Computed values

bare Mo(110), surface Mo atom (bonded to 10 Mo, and to Cl of the adsorbate; level with the adsorbate-free surface's top heavy atom; one of 6 alike) beside reacted WOCl4 (split into Cl3OW (on Mo) and Cl (on Mo)), coverage 0.89 per nm² by RPBE ΔSCF on r2SCAN+rVV10 geometries (remark: its lab check passed, but had no case like this; other products may be lower) -> Mo 3d5/2 core-level binding energy relative to EF (calibrated against one experimental peak) 227.71 eV, Mo 3d5/2 core-level shift with respect to the substrate line -0.19 eV